Crystal & System & Functional & Remark & Lowest segregation energy, referenced to a substitutional site in bulk Ru (negative values favour segregation) [eV] \\
\hline
Ti at the (10-13)[1-210] symmetric tilt grain boundary of hcp Ru & A = 0.67 nm² per solute & RPBE & the same calculation in r2SCAN missed its lab check & -0.41 \\